DFT results

compound  space group  method  calculated density [g cm⁻³]  avg. NN distance rNN [Å]  lattice parameter a [Å]  unit cell dimension c [Å]  mean first-shell distance at the Ti site [Å]
Ti6Ge2Si  P-62m  DFT (PBEsol)  5.416  2.578  6.852  3.473  2.847